In dopant occupying void site 3, surrounded by 3 Ti and 8 Si atoms, in the film of amorphous-Ti0.50Si0.50-on-Si contact sample 25 / a tunnelling model on r2SCAN (VASP, relaxed, spin orbit: False) / log₁₀ of the contact resistance-area product in Ω·cm² -8.74
oxygen on a monolayer of Ru on Rh on Ru(0001) at +1% strain / PET-MAD (a learned potential) / oxygen adsorption energy (θ = 1/4 ML) -3.99 eV / differential O adsorption energy from 1/4 to 1/2 ML -3.52 eV / incremental adsorption energy of O from 1/2 to 1 ML coverage -2.68 eV / perpendicular stretch frequency ν_⊥ of O adatoms at 1/4 ML 516 1/cm
chemisorbed oxygen on V(110) dosed at 250 K with 300 L of O2 / the mean of r2SCAN and BEEF-vdW (remark: a bulk oxide is more stable) / chemisorption energy of the last oxygen atoms added -2.47 eV / average adsorption energy E_ads per oxygen adatom -4.30 eV
formation of H3Si–Al(SH)–SnH3 from Al(SH) and H3Si–SnH3 by insertion / CCSD(T) (PySCF, jul-cc-pV(D+d)Z) / ΔE‡ for insertion 89.05 kJ mol⁻¹ / reaction energy ΔE -91.94 kJ mol⁻¹ / singlet–triplet splitting of the attacking species 226.71 kJ mol⁻¹